At the M08-SO level, Rb2PdBrCl2I [Amm2] shows a calculated band gap of 4.79 eV.

According to hybrid DFT (HSE06), Ag2Ni [P-3m1] (lattice parameters set to Pt2Ni values) has a calculated band gap of 0.00 eV.

At the rev-vdW-DF2 level, boron triiodide [P63/m] (2 GPa) shows a calculated band gap of 2.29 eV.

At the hybrid DFT (HSE06) level, NaBaCdSb [F-43m] shows a calculated band gap of 0.80 eV.

At the vdW-DF3-opt2 level, Co2NiAl5 [I4mm] (uniaxially strained by +2.4% along [100]) shows a calculated band gap of 0.00 eV.

According to hybrid DFT (HSE06), Mg2Zn5S5Se2 [R3m] has a calculated band gap of 2.85 eV.

According to hybrid DFT (HSE06), VRh [P4/mmm] ([110], [001] shear strain component = +2.25%) has a calculated band gap of 0.00 eV.

According to PBE0, CdHg2SSe2 [Imm2] has a calculated band gap of 1.01 eV.

According to DFT (r2SCAN), ThZrTiO6 [Cm] (uniaxially strained by -1.6% along [100]) has a calculated band gap of 3.70 eV.

According to hybrid DFT (HSE06), FeCo4Pt6Rh [Pmm2] has a calculated band gap of 0.00 eV.

When WO3 (phase not stated) is measured, the band gap is 2.7 eV (indirect, approximate). According to optB86b-vdW, tetragonal tungsten trioxide [P4/nmm] has a calculated band gap of 0.58 eV.

At the r2SCAN+SOC level, Li3BiO4 [I-43m] shows a calculated band gap of 1.75 eV.